r2SCAN+rVV10 predicts that vacancy-compensated Al-doped Hf0.75Zr0.25O2 (monoclinic, P21/c) with 6.25% Al on cation sites and 1.56% vacancies on O sites (fully relaxed, single Hf23Zr7Al2O63 SQS) has a Born effective charge Z* of Al (average) of 3.32 e, a Born effective charge Z* of Hf (average) of 5.10 e, a Born effective charge Z* of Zr (average) of 5.17 e and a Born effective charge Z* of O (average) of -2.54 e.